First-principles data

Task: estimate the PBEsol ΔSCF on r²SCAN+rVV10 geometries result for a surface Ni atom (bonded to 4 Si, and to Xe of the adsorbate; 0.1 Å above the adsorbate-free surface's top heavy atom) beside reacted XeF2 (split into Xe (on Ni) and 2 × F (on Si)) on bare NiSi(010), in the setting Pnma, whose b is the shortest axis (coverage 0.89 per nm²) (remark: its lab check passed, but had no case like this; the thin slab distorts; the surface is metastable, as it has a lower form; its calibration, in a metal, may not carry over; other products may be lower).
Answer: Fermi-referenced Ni 2p3/2 XPS binding energy calibrated to a single measured peak 852.82 eV

Q: What does RPBE ΔSCF on r²SCAN+rVV10 geometries give for a surface Ni atom (bonded to 6 Al and 4 Ni; 0.2 Å below the surface's top heavy atom; one of 8 alike) of bare NiAl(110) (remark: its lab check passed, but had no case like this)?
A: The Fermi-referenced Ni 2p3/2 XPS binding energy calibrated to a single measured peak is 852.49 eV and the Ni 2p3/2 binding energy shift relative to the substrate peak is -0.38 eV.